Computed values

- cubic Mg4Zr4Pd3AuIn4 (P-43m, No. 215): GGA-PBEsol excess enthalpy over a mechanical mixture of F-43m MgZrPdIn and F-43m MgZrAuIn -2.859 meV/atom
- tetragonal Mg2Zr2PdAuIn2 (P-4m2, No. 115): DFT-LDA (remark: doubtful: it includes the strain energy of another functional's geometry) excess enthalpy over a mechanical mixture of F-43m MgZrPdIn and F-43m MgZrAuIn -6.453 meV/atom